First-principles data

CoFe3Y2Ge4 [C222] | r²SCAN (remark: the magnetic order is undecided) | net magnetic moment μ 0.00 μ_B/atom
Sn2HgSbAs [Imma] | r2SCAN+rVV10 | net magnetic moment μ 0.00 μ_B/atom
CoNiNa2O4 [Imma] | HSE | calculated smallest valence-to-conduction band separation at the same k-point 1.54 eV
Sn3Pb5TiRb2Cs10S4 [P2_1/m] | HSE | calculated smallest valence-to-conduction band separation at the same k-point 1.61 eV